Calculations on the (110) surface of tetragonal VW2Mo5 (I4/mmm) (outermost layer VMo3, subsurface W2Mo2) with r²SCAN yield a workfunction of 4.54 eV.